First-principles data

Calculations on the reaction [C5H7O2]* + HfCp2Cl2 → Cl* + [C5H7O2]Hf(C5H5)2Cl* (HfCp2Cl2 = dichlorobis(cyclopentadienyl)hafnium) at a full inhibitor layer of acetylacetone (enol) (bound by Hacac → C5H7O2* + ½ H2; 2.7 per nm²) on bare tungsten(110) (in-plane cell area 1.48 nm²) with r2SCAN+rVV10 (remark: an unconfirmed saddle) yield a transition-state Bader charge of the reacting W atom of 0.12 e, a transition-state Bader charge of the reacting O atom of -1.23 e, a transition-state Bader charge of the reacting Hf atom of 2.27 e and a transition-state Bader charge of the reacting Cl atom of -0.69 e.